Simulation summary

AuBa2Sr [P4/mmm] by WC → electronic density of states near the Fermi level (within about 0.2 eV) 1.074 states/eV per atom, average vF 3.122 10⁵ m/s
WRuAl [I4mm] by LDA → electronic density of states near the Fermi level (within about 0.2 eV) 0.459 states/eV per atom, average vF 4.769 10⁵ m/s